KNaBi2Hf4O12 (space group Pmm2), under biaxial strain of +1% in the (100) plane | PBEsol (remark: doubtful) | energy relative to the unstrained cell: 2.021 meV/atom
ordered WS0.5Se1.5 (space group P2/m), under biaxial strain of +2% in the (001) plane | PBE+D3(BJ) | energy relative to the unstrained cell: 11.20 meV/atom | mean in-plane stress, positive in tension: 4.595 GPa
sphalerite (zinc sulfide), +2.4% (001) biaxial strain, out-of-plane dimension fixed | Stillinger-Weber (force field) | energy relative to the unstrained cell: 10.72 meV/atom | mean in-plane stress, positive in tension: 3.476 GPa
w-BN (space group P63mc), +3% biaxial strain in the (0001) plane | non-SCC DFTB (tight binding) | energy relative to the unstrained cell: 23.93 meV/atom | mean in-plane stress, positive in tension: 18.49 GPa